Calculated properties

Task: estimate the optB88-vdW//r2SCAN+rVV10 result for H2 adsorbed on TiN(111), with a full layer of O in the places of the next N, and H on one O in three, carrying the product of O-H* + WF6 → O-WF5* + HF (0.93 nm² cell) (remark: not checked against measurements).
Answer: molecular adsorption energy (negative if bound) -0.13 eV

Task: estimate the transition-state theory on optB88-vdW//r2SCAN+rVV10 result for bis(diethylamino)silane adsorbed on a full inhibitor layer of butanethiol (bound by BuSH → C4H9S* + ½ H2; 6.1 per nm²) on bare Cu(111) (1.48 nm² cell, gas at 10 Pa) (remark: not checked against measurements; with estimated vibrations).
Answer: log10 of the equilibrium fractional coverage by the intact molecule, ignoring reactions (250 °C) -9.0